Simulation summary

| Compound | Symmetry | Theory | Shear modulus [GPa] | Young's modulus [GPa] | experimental value |
|---|---|---|---|---|---|
| orthorhombic NaLiTe | Pnma | r²SCAN+rVV10 | 17 | 43 | - |
| Y2Ti2O7 | P-1 | r2SCAN | 86 | 221 | - |
| hexagonal TiNbAlB$_{6}$ | P$\bar{6}$m2 | r2SCAN | 215 | 504 | - |
| tetragonal copper cobaltite | I4$_{1}$/amd | r²SCAN+U | 90 | 237 | - |
| orthorhombic TiGe | Cmcm | r2SCAN | 69 | 177 | - |
| π-SnSe | P213 | PBEsol | 16 | 41 | SnSe (Pnma): shear modulus 9.7 GPa (ultrasonic pulse echo), Young's modulus 26.4 GPa (ultrasonic pulse echo) |
| tetragonal CaCu$_{2}$O$_{4}$ | I4$_{1}$/a | r²SCAN+U | 59 | 153 | - |
| SrZn2Sb2 | Pnma | r²SCAN+rVV10 | 22 | 56 | - |
| wurtzstannite copper cadmium germanium sulfide | - | r2SCAN | 30 | 79 | - |
| trigonal AgScS$_{2}$ | P$\bar{3}$m1 | r²SCAN+rVV10 | 24 | 65 | - |
| hexagonal magnesia | P6$_{3}$/mmc | r2SCAN | 128 | 305 | MgO (periclase, Fm-3m): shear modulus 129.4 GPa (298 K, Voigt-Reuss-Hill average); MgO (phase not stated): Young's modulus 310 GPa (single crystal, 298 K, whisker, along whisker axis) |
| orthorhombic Fe$_{14}$CoAl | Cmmm | r2SCAN | 79 | 206 | - |
| tetragonal Pd$_{5}$CuZnH$_{3}$ | I4mm | r²SCAN+rVV10 | 51 | 139 | - |
| tetragonal Ac$_{2}$MnO$_{4}$ | P4$_{2}$/ncm | r²SCAN+U | 47 | 125 | - |
| Pb2YRuO6 | C2/m | r2SCAN | 46 | 124 | - |
| tetragonal Al$_{2}$TeSe$_{4}$ | I4/m | r²SCAN+rVV10 | 25 | 57 | - |